Calculated properties

Crystal	Case	Theory	Remark	Size of the quadrupole coupling C_Q of ¹¹⁵In (mean over the 6 sites where it's bonded to 5 O) [MHz]
melt-quenched amorphous InGaZnO4 (quench rate 270 K/ps)	metal with a share of the trapped electrons at an O vacancy holding one H (charge -1; with two electrons trapped on metals)	DFT (r2SCAN)	such values missed their lab check, which had only other elements; a learned potential made the glass; most sites may ionize in a larger cell; some sites aren't minima in HSE06; most sites include a lasting rearrangement of the glass; most sites are probably less stable than at charge +1	255